Simulation summary

PBEsol on r2SCAN+rVV10 geometries gives the Cu/o-ZrO2/Cu stack in short circuit ((001)-oriented Pca2_1 film, (111)-oriented metal) (film: 8 cation layers, single domain, electrodes: FCC Cu strained to film, interfaces: abrupt, polarization reference: cubic fluorite) (remark: not checked against measurements) an out-of-plane electric field in the film (negative when opposite to the polarization) of 1.6 MV/cm.